First-principles data

Calculations on the surface reaction BF3_ads → BF2_ads + F_ads on single-crystal Ir(100) with rev-vdW-DF2 (remark: this method missed its lab check) yield a reaction barrier measured from the adsorbed reactant of 0.67 eV and an E_TS relative to the gas-phase reactant of 0.47 eV.
With rev-vdW-DF2, we obtain for the reaction AlH(CH3)2* → AlH(CH3)* + CH3* on Al-terminated θ-CuAl2(001) precovered with 1.1 iPr-amd per nm² (1.83 nm² cell, iPr-amd: N,N'-diisopropylacetamidinate) (remark: this method missed its lab check on clean surfaces' barriers) a reaction barrier measured from the adsorbed reactant of 0.20 eV, an E_a of the reverse step, with the products adsorbed apart as the reference of 0.26 eV and an E_TS relative to the gas-phase reactant of -1.35 eV.
With RPBE//rev-vdW-DF2, we obtain for the dissociation of adsorbed PtF4 into adsorbed PtF3 and adsorbed F on the Si-terminated (011) surface of PtSi (b < a < c setting) precovered with 12.7 Pt per nm² (1.58 nm² cell) (remark: the surface itself rearranges; the layer rearranges into a lower form than its reference; an adsorbed state may be short-lived; the layer has a lower arrangement that the search missed; counts from the reactant's rearranged layer; the top may be too high, as its layer is in a higher form than the reactant's; the layer is metastable; the top lies below the separated reactants or products) a reaction barrier measured from the adsorbed reactant of -0.20 eV.
Calculations on the reaction Rh(EtCp)(cod)* → Rh(cod)* + (EtCp)* on Rh(111) precovered with 5.7 CO per nm² (1.57 nm² cell, cod: 1,5-cyclooctadiene) with optB88-vdW//rev-vdW-DF2 (remark: the same calculation in rev-vdW-DF2 missed its lab check on clean surfaces' barriers; the saddle is mainly another motion than the bond's breaking) yield a reaction barrier measured from the adsorbed reactant of 0.31 eV.
With rev-vdW-DF2, we obtain for the reaction SiF2CH3* → SiFCH3* + F* on Si/Ti-terminated Ti5Si3(0001) (remark: this method missed its lab check; the program warned about an electronic state) a reaction barrier measured from the adsorbed reactant of 1.09 eV.
Calculations on *HCHO → *CH2 + *O on C2H5*-precovered Ru(0001), 5.9 C2H5* nm⁻² (1.02 nm² cell) with r²SCAN+rVV10//rev-vdW-DF2 (remark: the same calculation in rev-vdW-DF2 missed its lab check on clean surfaces' barriers) yield a reaction barrier measured from the adsorbed reactant of 0.94 eV and a transition-state energy relative to that on the clean surface, both referenced to the gas phase of 0.73 eV.
Calculations on the surface step chd* → cyclo[CH2CHCHCHCHCH]* + H* on the Mo(110) surface carrying 8.0 preadsorbed Cl per nm² (1.12 nm² cell, chd: 1,3-cyclohexadiene) with rev-vdW-DF2 (remark: this method missed its lab check on clean surfaces' barriers; the barrier may be too low, as DFT didn't follow the whole path) yield a reaction barrier measured from the adsorbed reactant of 1.22 eV and an E_TS relative to the gas-phase reactant of 0.83 eV.
Calculations on the reaction ScCp2Cl* → Sc(cyclo[CCHCHCHCH])CpCl* + H* on Al/Sc-terminated Al3Sc(111) precovered with 10.3 H per nm² (2.03 nm² cell) with RPBE//rev-vdW-DF2 (remark: the reactant is unbound in this method, so this means little) yield a reaction barrier measured from the adsorbed reactant of 1.58 eV.
Calculations on the reaction Al(acac)Cl2* → Al(acac)Cl* + Cl* on Al-terminated Ni2Al3(10-11) (acac: acetylacetonate) with optB88-vdW//rev-vdW-DF2 (remark: the same calculation in rev-vdW-DF2 missed its lab check) yield a reaction barrier measured from the adsorbed reactant of 0.10 eV and an E_TS relative to the gas-phase reactant of -2.86 eV.
With optB88-vdW//rev-vdW-DF2, we obtain for the reaction cyclo[CH2CH2CHCHCH]* → CpH* + H* on Al/Cu-terminated η2-CuAl(001) (axes b < c < a) (remark: the same calculation in rev-vdW-DF2 missed its lab check) a reaction barrier measured from the adsorbed reactant of 1.17 eV.
With rev-vdW-DF2, we obtain for the reaction Ni(EtCp)2* → Ni(cyclo[C(CHCH3)CHCHCHCH])(EtCp)* + H* on Al-terminated NiAl(100) (remark: this method missed its lab check) a reaction barrier measured from the adsorbed reactant of 0.90 eV and an E_TS relative to the gas-phase reactant of -1.44 eV.
Calculations on CH3C* dissociation into CH3* and C* on the Al/Ru-terminated RuAl(110) surface with r²SCAN+rVV10//rev-vdW-DF2 (remark: the same calculation in rev-vdW-DF2 missed its lab check; the slab's lower magnetic state isn't used) yield a reaction barrier measured from the adsorbed reactant of 1.73 eV.
Calculations on the elementary step SiI3N(CH3)2* → N(CH3)2* + SiI3* over Mo/Si-terminated MoSi2(110) (tetragonal phase) with r²SCAN+rVV10//rev-vdW-DF2 (remark: the same calculation in rev-vdW-DF2 missed its lab check) yield a reaction barrier measured from the adsorbed reactant of 1.23 eV and an E_TS relative to the gas-phase reactant of -1.52 eV.
With RPBE//rev-vdW-DF2, we obtain for H split-off from the AlH2(acac) adsorbate on Pt(111), leaving AlH(acac)* and H* (acac: acetylacetonate) (remark: the saddle is mainly another motion than the bond's breaking; the reactant is unbound in this method, so this means little) a reaction barrier measured from the adsorbed reactant of 0.16 eV.
Calculations on SiBr2N(CH3)2_ad → SiBrN(CH3)2_ad + Br_ad on TiSi2(021) (C49 phase, Si termination, axes b > c > a) with rev-vdW-DF2 (remark: this method missed its lab check) yield a reaction barrier measured from the adsorbed reactant of 0.07 eV.
With optB88-vdW//rev-vdW-DF2, we obtain for the reaction Ni(dmap)2* → Ni(CH3N(CH3)CHCH(CH3)O)(dmap)* + H* on Ni/Si-terminated NiSi(111) precovered with 1.3 dmap per nm² (1.54 nm² cell, dmap: 1-dimethylamino-2-propoxide) (remark: the same calculation in rev-vdW-DF2 missed its lab check on clean surfaces' barriers; further bonds break past the saddle) a reaction barrier measured from the adsorbed reactant of 1.75 eV and an E_TS relative to the gas-phase reactant of -2.93 eV.
Calculations on the reaction SiH* → H* + Si* on Si-terminated Mo3Si(110) precovered with 5.9 O per nm² (1.35 nm² cell) with optB88-vdW//rev-vdW-DF2 (remark: the same calculation in rev-vdW-DF2 missed its lab check on clean surfaces' barriers; the layer rearranges into a higher form than its reference, and a lower one may exist) yield a reaction barrier measured from the adsorbed reactant of 0.50 eV, an E_a of the reverse step, with the products adsorbed apart as the reference of 0.34 eV and a transition-state energy relative to that on the clean surface, both referenced to the gas phase of 0.32 eV.